Computed values

Calculations on the (11-20) surface of Hg5SSe4 (R3m) (6.5 Å film) with WC yield a VBM depth below vacuum of 5.3 eV.
With GGA-PBE, we obtain for the (010) surface of scandium tantalate (ScTaO₄) (C2/c) (10.8 Å film) a VBM depth below vacuum of 6.5 eV.
Calculations on a (101̄0)-oriented LiSbTe₂ surface (P3̄m1) (14.8 Å film) with optB88-vdW yield a VBM depth below vacuum of 5.2 eV.
With DFT-LDA, we obtain for a two-dimensional crystal of boron nitride (BN) a VBM depth below vacuum of 6.1 eV.
Calculations on a sheet of WMoS4 (C2/m) (1 layer) with r²SCAN+rVV10 yield a VBM depth below vacuum of 6.0 eV.
Calculations on a (010)-oriented GeSi₅ surface (Imm2) (11.6 Å film, hydrogen-capped) with GGA-PBEsol yield a VBM depth below vacuum of 4.5 eV.
Calculations on a (001)-oriented Ir₂SbAsS₂ surface (P2₁) (5.9 Å film) with HSE06@PBE yield a VBM depth below vacuum of 5.4 eV.
Calculations on a (112̄0)-oriented CaAlAs surface (P3m1) (9.9 Å film) with r²SCAN yield a VBM depth below vacuum of 3.7 eV.